{"compound": "clean NiSi(010) (Pnma setting, b the shortest axis)", "system": "C atom (in C2F3O; bonded to 3 F and C) of reacted CF3COOH (split into OH (on Si) and C2F3O (on Ni and Si)), coverage 0.89 per nm²", "method": "PBEsol ΔSCF on r2SCAN+rVV10 geometries", "remark": "not checked against measurements; the thin slab distorts; the surface is metastable, as it has a lower form; other products may be lower", "chemical shift of the carbon 1s binding energy relative to C with 3 F and one C as neighbours in CF3COOH vapour after adding the work function of the surface without adsorbate [eV]": -3.42}
{"compound": "aqueous cleavage of the Si-O bond of Si(OH)2-O in the ring Si(OH)2O(SiH2O)3 (a cluster model of SiO2) by water (helped by H3PO4)", "system": "3 further explicit waters, etchant at 1 mol/L, an alternative to the lowest path found, associative path", "method": "r2SCAN-D4/SMD//B3LYP-D4", "remark": "this method missed its lab check", "ΔG‡(25 °C, largest rise from reactants or any earlier minimum) [kJ mol⁻¹]": 84.4}
{"compound": "amorphous Ga-Zn oxide (Ga:Zn = 5:1)", "system": "O atom (bonded to 3 Ga; 2.31 Å from the defect) at interstitial H (charge +1; as a hydroxyl; nearest metals Ga at 2.3 Å, Ga at 2.4 Å, Ga at 2.5 Å, Ga at 2.5 Å and Ga at 3.1 Å)", "method": "r2SCAN", "remark": "not checked against measurements; a learned potential made the glass; without the cell's charged background, about 0.2 eV higher per unit of positive charge; with the core hole its sign may differ", "initial-state O 1s core-level shift (CLS) from the mean O binding energy in the defect-free film [eV]": 0.39, "initial-state O 1s core-level binding energy shift relative to the same atom in the defect-free structure [eV]": 0.51}
{"compound": "indium gallium zinc oxide", "space_group": "P2/m, no. 10", "system": "Si_Ga-V_In pair, Ga and Zn ordered in rows, charge -2, C1 symmetry, local vibrational mode: the 3rd highest of 4", "method": "HSE06 at r2SCAN's lattice", "remark": "its lab check passed, but had no case like this", "harmonic vibrational frequency [cm^-1]": 830}